Compound	Space group	Case	Functional	Remark	Result
Zr5Al3	Fmmm	-	r²SCAN	-	average DOS within approximately ±0.4 eV of the Fermi level 0.875 states/eV per atom
Ta2WVS8	Imm2	Vac_S (q = 0) defect (site 2 of 4), cell size N_atoms = 24	HSE06+D3(BJ)	-	average DOS within approximately ±0.4 eV of the Fermi level 0.353 states/eV per atom
Y2AgCu4Ga3	P-4m2	V_Y (q = 0) defect, cell size N_atoms = 30	r²SCAN	-	average DOS within approximately ±0.4 eV of the Fermi level 0.486 states/eV per atom
HfTi4N4	I4/m	-	r²SCAN	-	average DOS within approximately ±0.4 eV of the Fermi level 0.450 states/eV per atom
Ti5GaSi2	I4/mcm	-	HSEsol	-	average DOS within approximately ±0.4 eV of the Fermi level 0.793 states/eV per atom
Ta2PdSe6	C2/m	S substituting for Se (site 2 of 3), 1 in 18	r²SCAN+rVV10	-	average DOS within approximately ±0.4 eV of the Fermi level 0.150 states/eV per atom
Ti5In	P-62m	In_Ti (q = 0) defect (next to 2 In and 10 Ti), cell size N_atoms = 36	r²SCAN+SOC	-	average DOS within approximately ±0.4 eV of the Fermi level 1.011 states/eV per atom
HfNi4Si2	P42/mnm	Sn_Si defect, 1/8 substitution	GGA-PBEsol	-	average DOS within approximately ±0.4 eV of the Fermi level 0.739 states/eV per atom
Ru5Si3	Pbam	-	HSE	-	average DOS within approximately ±0.4 eV of the Fermi level 0.426 states/eV per atom
YAuBi2	P4/mmm	Au_Y (q = 0) defect, cell size N_atoms = 32	r²SCAN+SOC	-	average DOS within approximately ±0.4 eV of the Fermi level 0.451 states/eV per atom
V2Co	I4/mcm	-	WC	-	average DOS within approximately ±0.4 eV of the Fermi level 1.214 states/eV per atom
NdPdGe2	Cmcm	-	GGA-PBEsol	doubtful: the run may have ended in a false, metastable or unconverged electronic or spin state	average DOS within approximately ±0.4 eV of the Fermi level 2.023 states/eV per atom; near-E_F spin polarization 78.62 %